Compound & Space group & System & Theory & Remark & Result \\
\hline
Hf2ZrSn3Se12 & - & sheet & SevenNet-0 (machine-learned potential) & - & ΔHf -0.87 eV atom⁻¹ \\
Ge2Sb2Te5 & Cm & (010) facet, 9.0 Å thick & LDA & doubtful: it includes the strain energy of another functional's geometry & specific surface energy 0.33 J/m^2 \\